{"compound": "ordered LaBr₀.₅Cl₂.₅", "space_group": "Pm", "method": "r2SCAN+rVV10", "volume [Å³/atom]": 27}
{"compound": "Pt₂ZrAl", "space_group": "P6₃/mmc", "method": "r²SCAN", "volume [Å³/atom]": 17}
{"compound": "Cs6Au2BrCl3", "space_group": "C2/m", "method": "r2SCAN+rVV10", "volume [Å³/atom]": 44}
{"compound": "Rb2(PF6)Cl", "space_group": "C2/m", "method": "r²SCAN", "volume [Å³/atom]": 19}